Simulation summary

formula, case, method, remark, result
reaction Ru(cymene)(chd)* → Ru(chd)* + cymene* on Ru(10-11), "chd: 1,3-cyclohexadiene, cymene: p-cymene", harmonic transition-state theory on optB88-vdW//rev-vdW-DF2, "the same calculation in rev-vdW-DF2 missed its lab check on barriers; the program warned about an electronic state; the path may rise further; only an estimate, as no saddle converged", log10 k_fwd (s⁻¹) at 200 °C -0.3; log10 k_fwd (s⁻¹) at 300 °C 2.0; log10 k_fwd (s⁻¹) at 400 °C 3.6; log10 of the reactive sticking coefficient at 300 °C -0.1
dissociation of adsorbed HCHO into adsorbed CH₂ and O on Cl-precovered Mo(110) (8.9 Cl atoms per nm²), surface cell area 1.12 nm², harmonic transition-state theory on optB88-vdW//rev-vdW-DF2, "the same calculation in rev-vdW-DF2 missed its lab check on clean surfaces' barriers; the layer rearranges into a higher form than its reference, and a lower one may exist", "log10 k_fwd (s⁻¹) at 200 °C 7.8; log10 k_fwd (s⁻¹) at 300 °C 8.8; log10 k_fwd (s⁻¹) at 400 °C 9.4; lg(k_rev/s⁻¹) at 300 °C, site-normalised, unit coverages -3.2"